Relaxed structures from a DFT study of an As vacancy near the interface of Al2O3 on In-terminated InAs(001)

They can include metastable forms and reference structures, such as a clean host or a free molecule. Learned potentials proposed many of the starting structures, and made any amorphous part.

A periodic cell (Al62As39H2In48O104, charge -2, net moment 1 μB), relaxed in r2SCAN:
255
Lattice="12.2171 0 0 0 12.2171 0 -0.1269 -0.2775 28.9809" pbc="T T T"
In 3.281 5.485 0.035
In 2.681 0.2 0.342
In 6.318 8.783 0.526
In 11.953 9.049 0.546
In 8.969 6.184 0.624
In 6.15 3.042 0.651
In 9.274 11.827 0.669
As 1.377 4.226 1.458
As 4.456 7.347 1.661
As 1.459 10.605 1.817
As 10.755 1.352 1.924
As 4.398 1.516 1.884
As 7.422 10.629 2.018
As 7.567 4.605 2.154
As 10.635 7.479 2.155
In 3.009 8.982 3.25
In 0.067 5.825 3.305
In 2.845 3.036 3.371
In 9.184 2.96 3.419
In 5.916 -0.025 3.475
In 5.921 6.07 3.528
In 9.065 9.121 3.521
In 0.022 12.074 3.516
As 1.496 7.474 4.834
As 7.592 1.439 4.908
As 10.727 4.434 4.949
As 4.459 10.521 4.885
As 1.471 1.455 4.993
As 4.415 4.472 4.959
As 7.54 7.563 4.984
As 10.626 10.63 5.048
In 6.046 2.956 6.438
In 9.141 6.014 6.447
In 2.944 6.021 6.513
In 12.135 8.932 6.469
In 6.05 9.105 6.488
In 2.988 12.077 6.454
In 9.117 0.024 6.596
In 12.151 2.919 6.59
As 4.579 1.351 7.947
As 7.577 4.488 7.939
As 1.419 10.571 7.937
As 1.465 4.474 8.04
As 4.513 7.567 7.966
As 7.601 10.595 8.014
As 10.729 7.345 8.073
As 10.517 1.633 8.225
In 3.024 2.885 9.444
In 9.144 8.963 9.446
In 6.029 5.995 9.459
In 3.011 9.113 9.484
In 12.104 12.12 9.47
In 6.095 12.118 9.577
In 9.059 3.41 9.933
In 11.978 5.528 9.885
As 1.518 7.405 10.77
As 1.423 1.429 10.982
As 4.576 4.362 10.995
As 7.606 7.449 10.989
As 10.646 10.519 10.981
As 7.61 1.458 11.076
As 4.516 10.614 11.065
In 9.079 5.495 12.171
In 12.001 3.177 12.268
In 0.046 8.879 12.313
In 3.008 5.975 12.382
In 9.19 -0.09 12.527
In 6.089 9.006 12.523
In 2.899 -0.07 12.565
In 6.015 2.844 12.672
As 10.785 7.152 13.605
As 1.518 4.404 13.926
As 4.447 7.492 13.931
As 1.391 10.473 13.958
As 7.616 10.595 13.972
As 10.804 1.317 14.123
As 4.441 1.312 14.219
As 7.497 4.463 14.18
In 9.338 8.889 14.945
In 8.824 2.504 15.326
In 3.21 3.249 15.506
In 0.017 5.87 15.452
In 2.947 9.098 15.527
In 5.776 5.941 15.622
H 8.224 7.664 15.611
In 11.964 11.604 15.675
In 5.917 11.825 15.669
O 7.228 1.266 15.976
O 11.009 9.744 16.147
O 4.755 10.048 16.137
O 4.018 4.982 16.503
O 11.001 5.002 16.77
O 1.388 6.719 16.935
O 6.42 7.499 16.944
O 1.162 0.048 17.208
O 3.803 7.671 17.2
Al 5.2 8.72 17.218
O 2.387 2.601 17.333
O 8.916 2.609 17.402
O 8.547 9.662 17.394
Al 3.018 6.083 17.519
O 9.781 7.566 17.495
O 1.74 9.603 17.464
Al 8.015 7.943 17.569
Al 7.265 1.331 17.74
O 8.174 5.277 17.739
Al 9.85 5.826 17.697
O 11.46 1.796 17.828
Al 10.559 9.178 17.759
O 6.01 0.06 17.916
Al 0.926 1.664 17.906
Al 1.241 8.064 18.092
Al 1.851 11.123 18.357
O 8.642 0.438 18.467
Al 8.201 3.742 18.534
O 5.79 9.619 18.578
Al 8.704 10.939 18.565
Al 9.971 1.731 18.706
O 6.707 2.762 18.713
O 11.896 8.453 18.849
O 10.478 10.7 18.751
Al 2.924 3.153 18.943
O 2.596 4.898 18.933
O 3.43 11.42 18.903
Al 5.112 11.211 18.958
O 2.314 7.396 19.333
O 7.618 7.642 19.336
O 5.525 5.11 19.414
O 9.976 5.832 19.46
O 1.589 2.138 19.587
O 9.184 3.022 19.847
Al 6.349 6.499 19.899
O 0.799 11.536 19.871
Al 5.796 3.525 20.031
O 8.047 10.225 19.985
O 4.218 2.647 20.074
Al 11.208 11.514 20.125
Al 6.582 9.16 20.191
O 10.609 0.932 20.316
O 0.184 6.188 20.331
O 5.251 7.837 20.304
Al 1.909 5.74 20.388
O 11.522 3.403 20.51
Al 11.091 5.049 20.547
Al 11.615 7.849 20.519
Al 3.53 7.93 20.494
O 5.546 10.779 20.748
Al 9.009 6.635 20.764
O 9.877 8.161 20.942
Al 0.83 2.817 21.019
O 2.979 9.433 21.219
O 7.424 6.08 21.259
Al 1.532 -0.033 21.398
Al 10.08 2.393 21.357
Al 8.936 9.729 21.446
O 3.102 6.52 21.465
O 10.609 10.543 21.502
O 3.289 0.098 21.602
Al 4.22 1.654 21.625
O 6.682 3.579 21.569
O 1.703 4.258 21.552
O 5.918 1.084 21.653
O 10.059 5.545 21.865
O 0.287 8.312 21.919
O 7.347 8.803 21.933
Al 4.085 10.665 21.905
O 0.823 1.426 22.099
Al 6.601 11.738 22.236
O 8.755 1.671 22.34
O 8.278 11.153 22.378
Al 1.65 9.352 22.471
O 0.847 10.96 22.454
Al 7.063 2.178 22.604
Al 7.071 5.147 22.717
O 3.814 2.707 22.921
O 10.948 2.988 22.947
Al 4.024 6.42 22.938
O 5.264 5.17 22.989
O 4.825 7.925 23.147
Al 11.42 10.785 23.075
O 5.357 10.941 23.16
Al 1.488 4.61 23.333
O 0.114 5.643 23.384
Al 6.533 8.158 23.386
Al 8.976 0.209 23.459
O 10.846 0.228 23.495
O 8.442 4.337 23.523
Al 12.058 1.722 23.64
Al 10.412 4.984 23.569
O 3.014 10.408 23.583
O 7.148 0.585 23.789
Al 0.004 7.459 23.776
O 1.78 8.245 23.801
Al 4.771 3.736 23.91
O 2.834 5.596 24.027
O 7.217 6.62 23.978
O 6.321 2.854 24.174
O 11.487 9.392 24.151
O 1.065 3.171 24.259
O 10.458 6.757 24.278
Al 4.26 11.319 24.437
O 4.471 0.695 25.046
O 6.571 9.096 24.963
Al 2.654 9.19 25.038
O 8.935 11.365 24.973
Al 8.335 3.642 25.135
O 0.618 0.929 25.227
Al 6.481 1.296 25.33
O 10.057 4.183 25.343
O 4.489 4.524 25.541
Al 7.487 10.485 25.536
Al 3.412 5.972 25.715
O 0.389 7.557 25.664
Al 7.297 6.404 25.769
O 3.552 7.777 25.754
O 4.212 10.168 25.776
O 8.172 2.02 25.896
Al 1.303 2.491 25.865
Al 11.977 9.294 25.88
Al 10.424 6.907 26.007
O 1.431 10.178 25.975
O 7.242 4.629 26.169
Al 5.189 8.457 26.167
O 6.44 11.75 26.219
O 11.383 10.943 26.411
Al 0.679 11.805 26.405
O 5.803 6.869 26.518
O 8.726 7.103 26.491
Al 4.088 1.396 26.625
Al 9.7 11.184 26.578
O 5.628 2.251 26.695
O 2.759 2.399 26.721
Al 5.648 4.042 26.774
Al 10.9 4.062 26.87
O 10.707 8.456 26.882
O 8.414 9.974 26.936
O 0.181 3.158 27.015
O 11.411 5.745 27.037
O 2.297 5.683 27.056
Al 0.761 6.637 27.146
Al 5.106 10.99 27.117
Al 8.715 1.81 27.615
O 4.035 -0.018 27.744
O 9.483 0.227 27.729
O 5.507 9.407 27.723
Al 9.103 8.579 27.753
O 10.06 2.913 27.926
O 0.964 0.375 27.986
H 9.219 5.104 28.147
O 5.007 4.278 28.399
O 0.944 7.632 28.518
O 7.516 1.664 28.833
In 11.956 2.078 28.824
O 8.021 7.758 28.933
O 10.04 9.757 28.941

A periodic cell (Al62As39H2In48O104, charge -2, net moment 1 μB), relaxed in r2SCAN:
255
Lattice="12.2171 0 0 0 12.2171 0 -0.1269 -0.2775 28.9809" pbc="T T T"
In 3.29 5.457 0.019
In 2.683 0.177 0.33
In 6.306 8.78 0.538
In 11.948 9.011 0.519
In 8.944 6.138 0.59
In 6.162 3.02 0.652
In 9.278 11.817 0.656
As 1.389 4.214 1.451
As 4.437 7.334 1.64
As 1.456 10.574 1.785
As 10.747 1.349 1.91
As 4.401 1.497 1.862
As 7.413 10.631 1.996
As 10.628 7.422 2.105
As 7.553 4.593 2.162
In 2.999 8.969 3.239
In 2.866 3.026 3.347
In 0.064 5.804 3.294
In 9.163 2.929 3.416
In 9.053 9.066 3.445
In 5.884 6.062 3.511
In 0.026 12.063 3.465
In 5.893 12.172 3.464
As 1.505 7.451 4.826
As 1.514 1.41 4.934
As 7.552 1.415 4.905
As 10.71 4.419 4.923
As 7.487 7.58 4.94
As 4.447 10.501 4.885
As 10.623 10.579 4.935
As 4.399 4.463 4.961
In 9.066 6.005 6.36
In 12.155 8.973 6.395
In 6.018 2.945 6.453
In 12.185 2.872 6.482
In 2.944 6.012 6.536
In 6.017 9.089 6.511
In 2.999 12.063 6.467
In 9.075 12.105 6.481
As 7.6 4.454 7.916
As 10.621 7.456 7.907
As 1.437 10.542 7.942
As 4.515 1.386 7.991
As 10.582 1.439 7.986
As 1.394 4.468 8.007
As 4.542 7.515 8.023
As 7.551 10.593 8.04
In 2.908 2.903 9.49
In 6.1 5.937 9.508
In 9.09 8.944 9.468
In 2.977 9.046 9.511
In 12.125 12.111 9.456
In 6.11 -0.013 9.605
In 9.47 3.358 9.561
In 11.679 5.576 9.567
As 1.345 7.32 10.7
As 10.617 10.537 10.948
As 7.745 1.643 10.956
As 4.523 4.372 10.992
As 4.488 10.639 11.048
As 1.209 1.57 11.067
As 7.753 7.29 11.088
In 2.877 5.949 12.338
In 0.059 8.947 12.271
In 9.123 -0.061 12.439
In 2.877 0.053 12.526
In 6.082 8.945 12.457
In 6.074 2.909 12.6
In 11.623 3.206 12.575
In 9.462 5.594 12.616
As 1.411 4.401 13.947
As 4.369 7.484 13.852
As 10.87 7.474 13.869
As 1.408 10.552 13.914
As 7.509 10.654 13.879
As 10.664 1.224 14.207
As 4.478 1.385 14.177
As 7.495 4.518 14.2
In 9.224 9.135 15.095
In 8.746 2.534 15.358
In 3.181 3.269 15.488
In 0.033 5.941 15.518
In 2.946 9.135 15.452
In 5.711 5.988 15.579
H 8.259 7.716 15.66
In 12.006 11.631 15.672
In 5.892 11.848 15.677
O 7.177 1.292 16.025
O 4.725 10.08 16.122
O 10.999 9.854 16.24
O 4.004 4.988 16.499
O 10.901 5.146 16.766
O 6.367 7.536 16.893
O 1.388 6.684 17.012
O 3.75 7.688 17.139
O 1.157 0.068 17.212
Al 5.141 8.744 17.203
O 8.257 9.823 17.238
O 2.392 2.602 17.332
O 8.92 2.645 17.422
Al 7.939 8.079 17.535
O 1.744 9.626 17.465
Al 3.031 6.073 17.554
O 9.725 7.733 17.614
Al 7.249 1.331 17.786
O 11.469 1.832 17.832
Al 9.799 5.959 17.755
Al 10.75 9.174 17.833
Al 0.931 1.68 17.92
O 8.157 5.335 17.867
O 6.01 0.05 17.96
Al 1.357 8.068 18.118
Al 1.843 11.143 18.362
O 8.66 0.451 18.462
Al 8.655 10.941 18.509
Al 8.215 3.762 18.568
O 5.649 9.599 18.617
Al 9.978 1.752 18.708
O 6.726 2.772 18.748
O 10.422 10.646 18.781
Al 2.947 3.129 18.944
O 12.008 8.441 18.897
O 3.402 11.49 18.926
O 2.623 4.869 18.956
Al 5.076 11.224 18.991
O 2.417 7.361 19.335
O 7.538 7.727 19.274
O 5.513 5.121 19.439
O 10.057 5.908 19.499
O 1.61 2.125 19.601
O 9.223 3.054 19.866
Al 6.395 6.5 19.865
O 8.027 10.221 19.947
O 0.771 11.53 19.864
Al 5.797 3.536 20.048
O 4.236 2.632 20.077
Al 11.179 11.508 20.13
Al 6.564 9.148 20.174
O 10.607 0.932 20.311
O 0.247 6.165 20.35
Al 1.963 5.705 20.422
O 5.281 7.801 20.379
O 11.566 3.381 20.526
Al 11.15 5.027 20.538
Al 11.637 7.805 20.538
Al 3.572 7.911 20.543
O 5.54 10.785 20.767
Al 9.094 6.596 20.862
O 9.893 8.155 20.961
Al 0.875 2.809 21.05
O 7.482 6.062 21.22
O 2.987 9.422 21.227
Al 1.529 -0.046 21.39
Al 10.107 2.392 21.37
Al 8.926 9.731 21.415
O 3.113 6.512 21.511
O 10.601 10.538 21.506
O 3.289 0.09 21.609
Al 4.232 1.639 21.625
O 6.7 3.575 21.575
O 1.747 4.243 21.593
O 5.93 1.079 21.655
O 10.134 5.503 21.885
O 0.288 8.291 21.933
O 7.356 8.805 21.923
Al 4.081 10.66 21.928
O 0.835 1.41 22.113
Al 6.598 11.725 22.227
O 8.775 1.671 22.344
O 8.278 11.159 22.346
O 0.843 10.943 22.44
Al 1.647 9.34 22.466
Al 7.079 2.166 22.606
Al 7.094 5.133 22.692
O 3.837 2.696 22.916
O 10.974 2.984 22.969
O 5.295 5.157 23.004
Al 4.054 6.408 22.969
Al 11.42 10.77 23.075
O 4.832 7.922 23.195
O 5.365 10.933 23.173
Al 8.983 0.194 23.445
Al 1.554 4.611 23.384
O 0.162 5.625 23.428
Al 6.548 8.155 23.368
O 10.855 0.218 23.496
O 8.459 4.325 23.515
Al 10.468 4.943 23.594
O 3.011 10.421 23.588
Al 12.078 1.709 23.659
O 7.163 0.57 23.786
Al 0.029 7.443 23.799
O 1.785 8.249 23.8
Al 4.795 3.713 23.916
O 7.251 6.615 23.927
O 2.898 5.605 24.082
O 6.348 2.833 24.181
O 11.483 9.385 24.158
O 1.112 3.155 24.277
O 10.477 6.727 24.283
Al 4.262 11.328 24.441
O 4.486 0.701 25.048
O 6.584 9.062 24.962
Al 2.627 9.205 25.044
O 8.94 11.334 24.952
Al 8.342 3.624 25.123
O 0.611 0.926 25.245
Al 6.499 1.271 25.332
O 10.068 4.163 25.347
Al 7.492 10.46 25.525
O 4.492 4.424 25.553
Al 7.258 6.373 25.71
O 0.407 7.569 25.669
Al 3.585 6.005 25.769
O 3.492 7.825 25.793
O 4.223 10.175 25.77
O 8.189 2.007 25.898
Al 1.332 2.478 25.885
Al 11.964 9.279 25.888
Al 10.389 6.879 26.01
O 1.419 10.188 25.98
Al 5.152 8.459 26.106
O 7.24 4.613 26.154
O 6.452 11.725 26.212
O 5.64 6.768 26.307
O 11.373 10.922 26.43
Al 0.663 11.798 26.418
O 8.67 7.09 26.46
Al 4.111 1.359 26.646
Al 9.691 11.175 26.565
O 5.661 2.197 26.725
O 2.764 2.333 26.777
Al 5.666 3.979 26.773
Al 10.922 4.052 26.869
O 10.679 8.426 26.875
O 8.411 9.966 26.933
O 0.211 3.166 27.023
O 11.428 5.738 27.02
O 2.371 5.689 27.052
Al 0.804 6.619 27.118
Al 5.132 10.951 27.12
Al 8.736 1.805 27.617
O 9.485 0.214 27.717
O 5.532 9.344 27.682
O 4.064 -0.063 27.756
Al 9.081 8.566 27.754
O 10.086 2.902 27.925
O 0.95 0.36 28
H 9.181 5.084 28.093
O 5.036 4.265 28.394
O 0.952 7.604 28.504
O 7.552 1.665 28.848
In 11.98 2.083 28.834
O 7.987 7.72 28.907
O 10.019 9.722 28.953

A periodic cell (Al62As39H2In48O104, charge -2, net moment 1 μB), relaxed in r2SCAN:
255
Lattice="12.2171 0 0 0 12.2171 0 -0.1269 -0.2775 28.9809" pbc="T T T"
In 3.291 5.459 0.031
In 2.691 0.184 0.334
In 6.32 8.761 0.519
In 11.953 9.031 0.524
In 6.166 3.017 0.643
In 8.952 6.141 0.584
In 9.264 11.825 0.651
As 1.385 4.208 1.446
As 4.443 7.336 1.637
As 1.464 10.583 1.79
As 10.743 1.349 1.907
As 4.409 1.498 1.865
As 7.413 10.62 1.992
As 10.637 7.423 2.098
As 7.556 4.591 2.155
In 3.005 8.969 3.237
In 2.865 3.024 3.344
In 0.068 5.804 3.291
In 9.164 2.933 3.416
In 9.057 9.064 3.438
In 5.886 6.056 3.507
In 0.022 12.065 3.465
In 5.902 12.166 3.461
As 1.509 7.451 4.823
As 1.513 1.411 4.933
As 7.555 1.414 4.902
As 10.712 4.421 4.921
As 7.49 7.577 4.934
As 4.45 10.502 4.885
As 10.624 10.575 4.934
As 4.397 4.462 4.958
In 6.017 2.942 6.448
In 9.068 6.005 6.359
In 12.156 8.97 6.393
In 12.184 2.873 6.481
In 2.944 6.011 6.535
In 6.019 9.085 6.505
In 2.998 12.062 6.463
In 9.076 12.103 6.48
As 7.596 4.454 7.91
As 10.623 7.453 7.908
As 1.436 10.541 7.939
As 4.514 1.384 7.988
As 10.58 1.441 7.986
As 1.392 4.468 8.007
As 4.542 7.515 8.019
As 7.552 10.589 8.036
In 2.909 2.903 9.488
In 6.102 5.938 9.505
In 9.088 8.939 9.467
In 2.978 9.046 9.507
In 12.121 12.109 9.453
In 6.108 -0.019 9.6
In 9.46 3.358 9.557
In 11.68 5.575 9.573
As 1.349 7.321 10.701
As 10.616 10.532 10.945
As 7.742 1.636 10.952
As 4.525 4.371 10.989
As 4.489 10.634 11.046
As 1.21 1.565 11.062
As 7.755 7.284 11.09
In 2.884 5.952 12.336
In 0.059 8.946 12.271
In 9.121 -0.067 12.436
In 2.877 0.048 12.522
In 6.084 8.94 12.458
In 6.075 2.907 12.596
In 11.64 3.189 12.586
In 9.486 5.569 12.594
As 1.417 4.406 13.944
As 4.374 7.481 13.86
As 10.865 7.468 13.86
As 1.409 10.549 13.914
As 7.509 10.649 13.881
As 10.66 1.215 14.206
As 4.478 1.38 14.169
As 7.502 4.516 14.187
In 9.221 9.124 15.096
In 8.741 2.529 15.351
In 3.185 3.266 15.48
In 0.033 5.946 15.512
In 2.945 9.133 15.456
In 5.729 5.982 15.581
H 8.258 7.705 15.661
In 12.004 11.623 15.672
In 5.887 11.845 15.674
O 7.171 1.288 16.02
O 4.723 10.077 16.128
O 10.996 9.848 16.241
O 4.009 4.986 16.487
O 10.911 5.142 16.765
O 6.367 7.533 16.9
O 1.389 6.688 17.007
O 1.158 0.065 17.209
O 3.75 7.686 17.153
Al 5.143 8.742 17.209
O 8.259 9.814 17.243
O 2.39 2.606 17.323
O 8.912 2.64 17.414
Al 3.032 6.068 17.537
Al 7.94 8.069 17.545
O 1.741 9.625 17.461
O 9.727 7.727 17.615
Al 9.796 5.951 17.743
Al 7.241 1.331 17.781
O 11.461 1.821 17.822
O 8.152 5.33 17.835
Al 10.745 9.172 17.837
Al 0.926 1.681 17.905
O 5.997 0.055 17.956
Al 1.353 8.069 18.118
Al 1.839 11.141 18.362
O 8.65 0.447 18.457
Al 8.653 10.937 18.51
Al 8.205 3.763 18.555
O 5.658 9.601 18.618
Al 9.97 1.748 18.7
O 6.714 2.774 18.741
O 10.419 10.646 18.782
Al 2.94 3.133 18.938
O 2.62 4.876 18.944
O 12.007 8.447 18.903
O 3.398 11.478 18.935
Al 5.074 11.223 18.99
O 2.399 7.371 19.349
O 7.544 7.716 19.288
O 5.514 5.122 19.436
O 10.03 5.892 19.489
O 1.602 2.123 19.582
O 9.205 3.046 19.857
Al 6.382 6.503 19.881
O 8.028 10.218 19.95
O 0.767 11.525 19.865
Al 5.792 3.537 20.048
O 4.224 2.64 20.083
Al 11.175 11.508 20.13
Al 6.563 9.151 20.182
O 10.6 0.931 20.305
O 0.233 6.171 20.346
Al 1.953 5.714 20.407
O 5.272 7.809 20.375
O 11.548 3.385 20.501
Al 11.135 5.032 20.532
Al 3.563 7.915 20.549
Al 11.644 7.817 20.55
Al 9.079 6.606 20.846
O 5.54 10.789 20.767
Al 0.851 2.8 21.021
O 9.896 8.157 20.96
O 7.47 6.075 21.236
O 2.984 9.425 21.239
Al 1.528 -0.053 21.389
Al 10.093 2.394 21.358
Al 8.924 9.733 21.421
O 3.106 6.507 21.507
O 10.603 10.537 21.511
O 3.285 0.095 21.618
Al 4.22 1.651 21.636
O 6.693 3.584 21.576
O 1.73 4.233 21.561
O 5.919 1.089 21.66
O 10.119 5.511 21.877
O 7.355 8.808 21.931
Al 4.082 10.665 21.927
O 0.301 8.284 21.953
O 0.827 1.407 22.093
Al 6.595 11.736 22.232
O 8.766 1.676 22.34
O 8.275 11.167 22.345
O 0.847 10.942 22.449
Al 1.659 9.342 22.498
Al 7.072 2.177 22.605
Al 7.09 5.146 22.707
O 3.825 2.711 22.929
O 10.97 2.982 22.946
O 5.287 5.17 23
Al 4.043 6.413 22.967
Al 11.422 10.772 23.081
O 4.83 7.924 23.181
O 5.361 10.939 23.173
Al 1.522 4.584 23.343
Al 8.98 0.203 23.445
O 0.146 5.616 23.407
Al 6.544 8.161 23.382
O 10.853 0.222 23.492
O 8.458 4.332 23.515
Al 12.073 1.706 23.642
Al 10.458 4.949 23.583
O 3.013 10.408 23.598
O 7.158 0.58 23.786
Al 0.028 7.434 23.788
O 1.8 8.232 23.825
Al 4.79 3.734 23.919
O 2.857 5.578 24.046
O 7.244 6.623 23.958
O 6.338 2.848 24.177
O 11.5 9.383 24.161
O 1.086 3.144 24.259
O 10.481 6.733 24.278
Al 4.264 11.318 24.449
O 4.484 0.695 25.05
O 6.584 9.087 24.962
O 8.944 11.348 24.952
Al 8.348 3.63 25.123
Al 2.671 9.181 25.059
O 0.632 0.908 25.227
Al 6.495 1.288 25.329
O 10.077 4.156 25.336
Al 7.498 10.476 25.531
O 4.507 4.51 25.551
Al 3.432 5.959 25.732
O 0.389 7.537 25.672
Al 7.319 6.397 25.75
O 3.561 7.765 25.779
O 4.223 10.159 25.78
O 8.187 2.011 25.891
Al 1.319 2.469 25.868
Al 11.99 9.281 25.888
Al 10.445 6.901 26.008
O 1.442 10.161 25.992
O 7.261 4.623 26.154
Al 5.205 8.443 26.162
O 6.453 11.74 26.215
O 11.393 10.93 26.412
Al 0.689 11.79 26.41
O 5.819 6.851 26.495
O 8.743 7.101 26.478
Al 4.106 1.39 26.633
Al 9.71 11.177 26.56
O 5.649 2.242 26.701
O 2.772 2.385 26.731
Al 5.673 4.035 26.776
Al 10.912 4.045 26.867
O 10.723 8.445 26.898
O 8.431 9.965 26.925
O 0.193 3.144 27.008
O 11.413 5.729 27.046
O 2.304 5.659 27.057
Al 5.125 10.977 27.12
Al 0.77 6.614 27.152
Al 8.732 1.8 27.608
O 4.054 -0.031 27.743
O 9.499 0.218 27.71
O 5.528 9.391 27.714
Al 9.109 8.571 27.753
O 10.073 2.904 27.927
O 0.972 0.367 27.985
H 9.144 5.066 28.091
O 5.028 4.269 28.399
O 0.96 7.613 28.517
O 7.536 1.64 28.828
In 11.971 2.071 28.824
O 8.023 7.737 28.921
O 10.032 9.744 28.951
